compound  space group  theory  calculated energy gap [eV]  experimental value
MgZnO2  P4/mmm, No. 123  HSE06 hybrid DFT  3.50  Mg0.5Zn0.5O (alloy): band gap 4.5 eV (film, metastable solid solution)
WRuO4  P-42_1m, No. 113  r2SCAN meta-GGA  0.18  -